| formula | symmetry | method | calculated spin-orbit-corrected G0W0 minimum direct gap [eV] | calculated difference between the direct and fundamental band gaps (G0W0+SOC) [eV] |
|---|---|---|---|---|
| monoclinic BiInO₂F₂ | P2/c, no. 13 | G0W0 from r2SCAN (with r2SCAN's spin-orbit coupling added) | 4.20 | 0.03 |
| BeGaAlSbAsTe | P3m1 | G0W0 from r2SCAN (with r2SCAN's spin-orbit coupling added) | 1.19 | 0.00 |
| tetragonal Be₂SiC₂ | P4̄m2, no. 115 | G0W0 from r2SCAN | 2.04 | 0.24 |
| rhombohedral Ca₃GeSe₃S | R3m, no. 160 | G0W0 from r2SCAN (with r2SCAN's spin-orbit coupling added) | 1.69 | 0.00 |
| tetragonal bismuth(III) oxide | P4̄2₁c, no. 114 | G0W0 from r2SCAN (with r2SCAN's spin-orbit coupling added) | 2.77 | 0.00 |
| rhombohedral KIn₃Cl₄ | R3m, no. 160 | G0W0 from r2SCAN (with r2SCAN's spin-orbit coupling added) | 2.85 | 0.00 |
| hexagonal gallium oxyhydroxide | P6₃mc, no. 186 | G0W0 from r2SCAN (with r2SCAN's spin-orbit coupling added) | 6.37 | 0.00 |
| orthorhombic Na₃Sr₂NbO₆ | Fddd, no. 70 | G0W0 from r2SCAN (with r2SCAN's spin-orbit coupling added) | 6.09 | 0.11 |
| monoclinic SnGe₂As₃ | C2/m, no. 12 | G0W0 from r2SCAN (with r2SCAN's spin-orbit coupling added) | 0.82 | 0.00 |
| orthorhombic Zn₃In₂GaAs₃Te₃ | Pmm2, no. 25 | G0W0 from r2SCAN (with r2SCAN's spin-orbit coupling added) | 1.18 | 0.00 |
| tetragonal Li₂MgZnAs₂ | I4̄2d, no. 122 | G0W0 from r2SCAN (with r2SCAN's spin-orbit coupling added) | 2.07 | 0.00 |
| orthorhombic beta-lithium aluminum oxide | - | G0W0 from r2SCAN | 8.80 | 0.22 |
| chalcopyrite In₀.₅Al₀.₅As | - | G0W0 from r2SCAN (with r2SCAN's spin-orbit coupling added) | 1.65 | 0.00 |
| tetragonal NbO(AsO₄) | P4/n, no. 85 | G0W0 from r2SCAN (with r2SCAN's spin-orbit coupling added) | 5.69 | 0.21 |
| Sr3P2O | R-3c | G0W0 from r2SCAN (with r2SCAN's spin-orbit coupling added) | 2.56 | 0.10 |
| rhombohedral Cd₄S₇ | R3, no. 146 | G0W0 from r2SCAN (with r2SCAN's spin-orbit coupling added) | 2.56 | 0.15 |
| Sc2TeO6 | P321 | G0W0 from r2SCAN (with r2SCAN's spin-orbit coupling added) | 5.87 | 0.13 |
| orthorhombic ScIn₂GaO₆ | Pna2₁, no. 33 | G0W0 from r2SCAN (with r2SCAN's spin-orbit coupling added) | 4.20 | 0.03 |
| tetragonal silicon diselenide | I4̄2d, no. 122 | G0W0 from r2SCAN (with r2SCAN's spin-orbit coupling added) | 3.84 | 0.00 |
| Ga5SbAs4 | I-4 | G0W0 from r2SCAN (with r2SCAN's spin-orbit coupling added) | 1.07 | 0.00 |
| tetragonal LiMg₂AlTe₄ | I4̄2m, no. 121 | G0W0 from r2SCAN (with r2SCAN's spin-orbit coupling added) | 3.88 | 0.00 |
| α-aluminum oxide | R3̄c, no. 167 | G0W0 from r2SCAN | 9.64 | 0.00 |
| monoclinic Na₂ZnO₂ | P2₁/c, no. 14 | G0W0 from r2SCAN (with r2SCAN's spin-orbit coupling added) | 3.98 | 0.00 |
| trigonal CaPbCdF₆ | P3̄m1, no. 164 | G0W0 from r2SCAN (with r2SCAN's spin-orbit coupling added) | 6.60 | 0.55 |
| monoclinic OsAsSe | P2₁/c, no. 14 | G0W0 from r2SCAN (with r2SCAN's spin-orbit coupling added) | 1.53 | 0.23 |
| monoclinic bismuth tetroxide | P2₁, no. 4 | G0W0 from r2SCAN (with r2SCAN's spin-orbit coupling added) | 1.99 | 0.12 |
| P4O6 | P21/m | G0W0 from r2SCAN | 6.40 | 0.11 |
| cubic Ba₂PbTiO₆ | Fm3̄m, no. 225 | G0W0 from r2SCAN (with r2SCAN's spin-orbit coupling added) | 3.27 | 0.06 |
| hexagonal tetraarsenic hexoxide | P6₃/mmc, no. 194 | G0W0 from r2SCAN (with r2SCAN's spin-orbit coupling added) | 6.65 | 0.03 |
| tetragonal BaHgTe₂ | I4/mcm, no. 140 | G0W0 from r2SCAN (with r2SCAN's spin-orbit coupling added) | 1.40 | 0.36 |
| LiTlI4 | I-4 | G0W0 from r2SCAN (with r2SCAN's spin-orbit coupling added) | 2.57 | 0.00 |
| MoTeF12 | P21/m | G0W0 from r2SCAN (with r2SCAN's spin-orbit coupling added) | 8.13 | 0.00 |